Calculated properties

When H_i defect in amorphous In-Ga-Zn oxide, cation ratio In:Ga:Zn = 1:1:2 (162-atom supercell, sample 6) is calculated with HISS + transition-state theory with r2SCAN prefactors (remark: a learned potential made the glass; the activation energy is too high, to judge by measurements), the log10 of the defect's diffusivity in cm²/s (charge +1, at 100 °C) is -17.0, the log10 of the defect's diffusivity in cm²/s (charge +1, at 200 °C) is -13.7, the log10 of the defect's diffusivity in cm²/s (charge +1, at 300 °C) is -11.6 and the log10 of the defect's diffusivity in cm²/s (charge +1, at 400 °C) is -10.2.
When interstitial hydrogen in amorphous InGaZnO₄ (168-atom supercell, sample 8) is calculated with DD-PBE0 + transition-state theory with r2SCAN prefactors (remark: a learned potential made the glass; the activation energy is too high, to judge by measurements; corrected for the glass's own relaxation), the log10 of the defect's diffusivity in cm²/s (charge +1, at 100 °C) is -19.0 and the log10 of the defect's diffusivity in cm²/s (charge +1, at 200 °C) is -15.4.
We ran HSE06 (relaxed in HSE06) + transition-state theory with r2SCAN prefactors on interstitial H in amorphous In2O3 (in cells of 150 atoms) (mean over samples) (remark: a learned potential made the glass; the activation energy is too high, to judge by measurements on In-Ga-Zn oxides) and found that its log10 of the defect's diffusivity in cm²/s (charge +1, at 100 °C) is -18.3, its log10 of the defect's diffusivity in cm²/s (charge +1, at 200 °C) is -14.7, its log10 of the defect's diffusivity in cm²/s (charge +1, at 300 °C) is -12.3 and its log10 of the defect's diffusivity in cm²/s (charge +1, at 400 °C) is -10.7.
When H_i defect in amorphous Sn-Zn oxide, cation ratio Sn:Zn = 1:1 (averaged over samples) is calculated with HSE06 (relaxed in HSE06) + transition-state theory with r2SCAN prefactors (remark: a learned potential made the glass; the activation energy is too high, to judge by measurements on In-Ga-Zn oxides), the log10 of the defect's diffusivity in cm²/s (charge +1, at 100 °C) is -17.5, the log10 of the defect's diffusivity in cm²/s (charge +1, at 200 °C) is -14.1, the log10 of the defect's diffusivity in cm²/s (charge +1, at 300 °C) is -11.9 and the log10 of the defect's diffusivity in cm²/s (charge +1, at 400 °C) is -10.4.